Simulation summary

wurtzite ZnO in P6$_{3}$mc, substitutional gold impurity at the zinc site, charge state +1, off-center Au, free-carrier scattering neglected, defect concentration 1×10²⁰ cm⁻³, directionally averaged; HSE06 (partly with r2SCAN force constants) + T-matrix and Boltzmann transport (remark: the same calculation in r2SCAN missed its lab check on dopants that give free carriers; the defect's scattering is probably a little low); relative reduction in κ$_{ph}$ (300 K): 48 %; 300 K thermal resistivity rise due to defects: 17 m K/kW
zinc-blende GaP in F-43m, Cl on P's site, neutral, Cl relaxed off the site, 1e20 defects/cm³; r2SCAN + T-matrix and Boltzmann transport (remark: this method missed its lab check; rough, as an atom is too loosely held to be harmonic); relative reduction in κ$_{ph}$ (300 K): 77 %; 300 K thermal resistivity rise due to defects: 32 m K/kW
corundum-type Ga$_{2}$O$_{3}$, substitutional tungsten impurity at the gallium site, defect charge +3, conc. 1E20 cm-3, w/o free-carrier scattering, directional avg.; r2SCAN + T-matrix and Boltzmann transport (remark: this method missed its lab check on dopants that give free carriers; the defect's scattering is probably a little low); relative reduction in κ$_{ph}$ (300 K): 25 %; 300 K thermal resistivity rise due to defects: 20 m K/kW
zinc-blende GeSi in F-43m, Rh on Si's site, ordered model, neutral, 1 unpaired electron, 1e20 defects/cm³; r2SCAN + T-matrix and Boltzmann transport (remark: this method missed its lab check; leaves out scattering by the defect's spin or reorientation; rough, as its electronic state depends on the k-points; the real, disordered material conducts heat much less well); relative reduction in κ$_{ph}$ (300 K): 78 %; 300 K thermal resistivity rise due to defects: 28 m K/kW
ZnInGaO$_{4}$ in R3m, substitutional platinum impurity at the gallium site, ordered model, charge 0, 1 unpaired electron, N$_{d}$ = 1·10²⁰ cm⁻³, directional average; r2SCAN + T-matrix and Boltzmann transport (remark: this method missed its lab check; leaves out scattering by the defect's spin or reorientation; the real, disordered material conducts heat much less well; probably a little high, from the phonon mesh); relative reduction in κ$_{ph}$ (300 K): 35 %; 300 K thermal resistivity rise due to defects: 22 m K/kW
zinc blende BP in F-43m, chlorine interstitial, charge +1, defect conc. 1E20 cm-3, w/o free-carrier scattering; HSE06 (partly with r2SCAN force constants) + T-matrix and Boltzmann transport (remark: the same calculation in r2SCAN missed its lab check on dopants that give free carriers; from a small supercell, whose images affect the defect strongly); relative reduction in κ$_{ph}$ (300 K): 61 %; 300 K thermal resistivity rise due to defects: 2.9 m K/kW
baddeleyite (ZrO$_{2}$), substitutional carbon impurity at the oxygen site, O site with CN = 3, q = -2, defect conc. 1E20/cm3, excl. free-carrier scattering, direction-averaged; r2SCAN + T-matrix and Boltzmann transport (remark: this method missed its lab check on dopants that give free carriers; the defect's scattering is probably a little low; the host's anharmonic force constants fit less well than usual); relative reduction in κ$_{ph}$ (300 K): 12 %; 300 K thermal resistivity rise due to defects: 12 m K/kW
4H-SiC, cobalt interstitial, 4H polytype, charge +1, 2 unpaired electrons, no free-carrier scattering, 1e20 defects/cm³, direction-averaged; PBEsol (partly with r2SCAN force constants) + T-matrix and Boltzmann transport (remark: the same calculation in r2SCAN missed its lab check on dopants that give free carriers; the defect's scattering is probably a little low; leaves out scattering by the defect's spin or reorientation); relative reduction in κ$_{ph}$ (300 K): 58 %; 300 K thermal resistivity rise due to defects: 3.2 m K/kW
MgO in Fm-3m, interstitial Na, charge +1, no free-carrier scattering, 1e20 defects/cm³; r2SCAN + T-matrix and Boltzmann transport (remark: this method missed its lab check on dopants that give free carriers; the defect's scattering is probably a little low; may not be converged in the phonon mesh); relative reduction in κ$_{ph}$ (300 K): 36 %; 300 K thermal resistivity rise due to defects: 10 m K/kW
diamond (C), titanium at a substitutional site, q = -1, S = 1/2, n$_{def}$ = 1 × 10²⁰ cm⁻³, no scattering by free electrons or holes; r2SCAN + T-matrix and Boltzmann transport (remark: this method missed its lab check on dopants that give free carriers; leaves out scattering by the defect's spin or reorientation; rough, as its electronic state depends on the k-points); relative reduction in κ$_{ph}$ (300 K): 80 %; 300 K thermal resistivity rise due to defects: 1.7 m K/kW
bixbyite In$_{2}$O$_{3}$, substitutional lead impurity at the indium site, In(C2) site, q = +1, without phonon-carrier scattering, n$_{def}$ = 1e20 cm⁻³; PBEsol (partly with r2SCAN force constants) + T-matrix and Boltzmann transport (remark: the same calculation in r2SCAN missed its lab check on dopants that give free carriers; the defect's scattering is probably a little low); relative reduction in κ$_{ph}$ (300 K): 8.0 %; 300 K thermal resistivity rise due to defects: 6.8 m K/kW